crystal & symmetry & case & theory & result \\
\hline
MgLaPd2Al & P4/nmm & (100) surface, 10.7 Å film & DFT-PBEsol & DOS within ~0.2 eV of E_F 0.618 states/eV per atom \\
Ga4PAs3 & P-4m2 & Te substituting for P, 1 in 4 & DFT-r2SCAN & unit-cell parameter a 4.023 Å; c-axis lattice parameter 11.30 Å; mean distance between the dopant and its 4 nearest neighbours 2.692 Å; change in cell volume per atom 3.490 % \\